Simulation summary

β-NbPd3
functional: r²SCAN
plasma frequency: 3.11 eV
rms Fermi velocity: 3.79 ×10⁵ m/s
resistivity times mean free path: 20.2 ×10⁻¹⁶ Ω m²
lowest plasma frequency: 1.77 eV
highest plasma frequency: 4.56 eV
resistivity times mean free path along best axis: 9.75 ×10⁻¹⁶ Ω m²

Co22B6Sb in Fm-3m, no. 225
functional: r²SCAN
plasma frequency: 2.63 eV
rms Fermi velocity: 2.22 ×10⁵ m/s
resistivity times mean free path: 21.8 ×10⁻¹⁶ Ω m²
spin polarisation of current: 74 %

BaMg9Al2 in I4_1/amd, no. 141
functional: r²SCAN
plasma frequency: 2.87 eV
rms Fermi velocity: 3.96 ×10⁵ m/s
resistivity times mean free path: 25.8 ×10⁻¹⁶ Ω m²
lowest plasma frequency: 2.54 eV
highest plasma frequency: 3.44 eV
resistivity times mean free path along best axis: 19.5 ×10⁻¹⁶ Ω m²

Mg2ZrPd8 in C2/m, no. 12
functional: r²SCAN
plasma frequency: 3.35 eV
rms Fermi velocity: 3.41 ×10⁵ m/s
resistivity times mean free path: 18.7 ×10⁻¹⁶ Ω m²
lowest plasma frequency: 2.80 eV
highest plasma frequency: 3.75 eV
resistivity times mean free path along best axis: 16.9 ×10⁻¹⁶ Ω m²

Sr2Pt4Zn3Sn in P-4m2
functional: r²SCAN
plasma frequency: 4.38 eV
rms Fermi velocity: 6.78 ×10⁵ m/s
resistivity times mean free path: 17.9 ×10⁻¹⁶ Ω m²
lowest plasma frequency: 3.24 eV
highest plasma frequency: 4.85 eV
resistivity times mean free path along best axis: 14.7 ×10⁻¹⁶ Ω m²

Sn2SbSe in P4/mmm, no. 123
functional: r2SCAN+rVV10
plasma frequency: 5.29 eV
rms Fermi velocity: 8.09 ×10⁵ m/s
resistivity times mean free path: 16.5 ×10⁻¹⁶ Ω m²
lowest plasma frequency: 5.12 eV
highest plasma frequency: 5.61 eV
resistivity times mean free path along best axis: 16.2 ×10⁻¹⁶ Ω m²

Y2ScZn3 in P-3m1, no. 164
functional: r²SCAN
plasma frequency: 3.91 eV
rms Fermi velocity: 4.02 ×10⁵ m/s
resistivity times mean free path: 13.7 ×10⁻¹⁶ Ω m²
lowest plasma frequency: 3.86 eV
highest plasma frequency: 3.93 eV
resistivity times mean free path along best axis: 13.6 ×10⁻¹⁶ Ω m²

Nb14S5 in Pnma
functional: r²SCAN
plasma frequency: 1.27 eV
rms Fermi velocity: 1.43 ×10⁵ m/s
resistivity times mean free path: 47.4 ×10⁻¹⁶ Ω m²
lowest plasma frequency: 1.25 eV
highest plasma frequency: 1.33 eV
resistivity times mean free path along best axis: 42.8 ×10⁻¹⁶ Ω m²

TaFe2Zn in Fm-3m, no. 225
functional: r²SCAN
plasma frequency: 3.38 eV
rms Fermi velocity: 2.12 ×10⁵ m/s
resistivity times mean free path: 10.9 ×10⁻¹⁶ Ω m²

NiRhSn2 in Pmc2_1, no. 26
functional: r²SCAN
plasma frequency: 3.93 eV
rms Fermi velocity: 5.33 ×10⁵ m/s
resistivity times mean free path: 18.7 ×10⁻¹⁶ Ω m²
lowest plasma frequency: 3.08 eV
highest plasma frequency: 4.83 eV
resistivity times mean free path along best axis: 13.4 ×10⁻¹⁶ Ω m²

Pd3In8Ga in Pm-3m, no. 221
functional: r²SCAN
plasma frequency: 5.94 eV
rms Fermi velocity: 9.27 ×10⁵ m/s
resistivity times mean free path: 14.0 ×10⁻¹⁶ Ω m²

La2RuB10 in Pbam, no. 55
functional: r²SCAN
plasma frequency: 2.16 eV
rms Fermi velocity: 4.60 ×10⁵ m/s
resistivity times mean free path: 50.8 ×10⁻¹⁶ Ω m²
lowest plasma frequency: 1.93 eV
highest plasma frequency: 2.49 eV
resistivity times mean free path along best axis: 41.9 ×10⁻¹⁶ Ω m²

IrSb in P63/mmc
functional: r²SCAN
plasma frequency: 6.65 eV
rms Fermi velocity: 8.62 ×10⁵ m/s
resistivity times mean free path: 9.89 ×10⁻¹⁶ Ω m²
lowest plasma frequency: 6.29 eV
highest plasma frequency: 6.83 eV
resistivity times mean free path along best axis: 9.67 ×10⁻¹⁶ Ω m²

Zr6MoBi2 in P-62m, no. 189
functional: r²SCAN
plasma frequency: 2.38 eV
rms Fermi velocity: 2.88 ×10⁵ m/s
resistivity times mean free path: 26.0 ×10⁻¹⁶ Ω m²
lowest plasma frequency: 1.86 eV
highest plasma frequency: 3.17 eV
resistivity times mean free path along best axis: 14.7 ×10⁻¹⁶ Ω m²

Sr4SbP2 in I-42d, no. 122
functional: r2SCAN+rVV10
plasma frequency: 1.69 eV
rms Fermi velocity: 1.87 ×10⁵ m/s
resistivity times mean free path: 37.1 ×10⁻¹⁶ Ω m²
lowest plasma frequency: 1.64 eV
highest plasma frequency: 1.71 eV
resistivity times mean free path along best axis: 36.4 ×10⁻¹⁶ Ω m²

HfNb2In in Imm2, no. 44
functional: r²SCAN
plasma frequency: 3.69 eV
rms Fermi velocity: 3.08 ×10⁵ m/s
resistivity times mean free path: 12.1 ×10⁻¹⁶ Ω m²
lowest plasma frequency: 2.95 eV
highest plasma frequency: 4.82 eV
resistivity times mean free path along best axis: 7.50 ×10⁻¹⁶ Ω m²